crystal & symmetry & theory & calculated smallest direct gap [eV] & measured \\
\hline
silver selenogallate & P-4m2 & LAK & 0.715 & AgGaSe2 (I-42d): band gap 1.8 eV \\